First-principles data

Calculations on a neutral zinc vacancy in SrZn₂F₆ (P3̄1m) (27-atom host supercell) with mBEEF yield a cell spin magnetic moment of 2 μ_B and a max. atomic spin moment ms of 0.175 μ_B.

With DFT (PBEsol), we obtain for neutral interstitial potassium in KNa₂BiBr₆ (R3) (30-atom supercell, elemental reference states) an energy of formation of -0.6 eV.

Calculations on ZrPdGe (P21/m) with DFT (r2SCAN) yield a volume per atom of 17 A^3/atom.

Calculations on neutral oxygen at an interstitial site in NbRhP (Pnma) (24-atom supercell, elemental reference states) with DFT (r2SCAN) yield an energy of formation of -0.2 eV.